optB86b-vdW on r2SCAN geometries run on Ni2Si (Pnma), Pd on Si's site (remark: not checked against measurements) finished: solution energy of Pd relative to bulk Pd and bulk Si = 1.74 eV
optB86b-vdW on r2SCAN geometries run on Ni2Al3 (P-3m1), Pt on Al's site, the lowest of the inequivalent sites (remark: not checked against measurements) finished: solution energy of Pt relative to bulk Pt and bulk Al = 0.50 eV
optB86b-vdW on r2SCAN geometries run on MoSi2 (I4/mmm), vanadium-on-Si substitution (remark: not checked against measurements; may not be converged with the cell's size) finished: solution energy of V relative to bulk V and bulk Si = 1.82 eV
r²SCAN run on MoP (P-6m2), interstitial C atom, most favorable C site, 3 Mo + 6 P coordination, μ_C = μ(diamond) (remark: not checked against measurements) finished: solution energy E_sol excluding zero-point energy = 3.93 eV
optB86b-vdW on r2SCAN geometries run on NbC (Fm-3m), V on Nb's site (remark: not checked against measurements) finished: solution energy of V relative to bulk V and bulk Nb = 0.61 eV
r2SCAN+rVV10 run on BSG (Si30B8O72, B:Si = 4:15), one triplet O2 molecule, most stable location in one simulation box, center-to-nearest-atom distance in undisturbed glass: 3.13 Å, shortest contact: O···B 3.00 Å (remark: not checked against measurements; the glass is a bond-switching model; the search can miss sites where the gas takes an electron or reacts) finished: solution energy (relative to the free gas, negative if bound) = -0.29 eV, ZPE correction to the solution energy = 0.02 eV
RPBE on r2SCAN geometries run on Mo3Si (Pm-3n), interstitial Ti (remark: not checked against measurements; it pushes an atom of Mo off its site) finished: solution energy of Ti relative to bulk Ti = 6.06 eV
PBEsol on r2SCAN geometries run on HfB2 (P6/mmm), Ta-on-Hf substitution (remark: not checked against measurements; may not be converged with the cell's size) finished: solution energy of Ta relative to bulk Ta and bulk Hf = 0.93 eV